Simulation summary

Co [P6$_{3}$/mmc], (0001) cleavage through a layer of substitutional As on Co sites, As coverage 4.78 atoms nm⁻² or 1 per 4 primitive 1×1 cells, no net cell charge, cleavage through a 1.98 Å interlayer gap by r²SCAN on rescaled PBEsol geometries (remark: not checked against measurements) → change in the rigid work of separation per As atom (from the pure crystal's) -1.62 eV, peak traction (in rigid separation, estimated at PBEsol's peak opening) 25.3 GPa, relative change in the peak traction (from the pure crystal's, estimated at PBEsol's peak opening) -27.3 %
Al [Fm-3m], cleavage through a sheet of As on Al sites in the (111) plane, 3.63 As per nm² or 1 per 4 primitive cells of the plane, neutral cell, cut between atomic planes 2.30 Å apart by r²SCAN (remark: not checked against measurements) → change in the rigid work of separation per As atom (from the pure crystal's) -0.58 eV, peak traction (in rigid separation) 10.7 GPa, relative change in the peak traction (from the pure crystal's) -21.1 %
Si [Fd$\bar{3}$m], (111) cleavage through a layer of substitutional As on Si sites, As coverage 1.95 atoms nm⁻² or 1 per 4 primitive 1×1 cells, no net cell charge, cleavage through a 2.36 Å interlayer gap by PBEsol on rescaled r²SCAN geometries (remark: not checked against measurements) → change in the rigid work of separation per As atom (from the pure crystal's) -1.45 eV, peak traction (in rigid separation, estimated at r2SCAN's peak opening) 18.9 GPa, relative change in the peak traction (from the pure crystal's, estimated at r2SCAN's peak opening) -11.5 %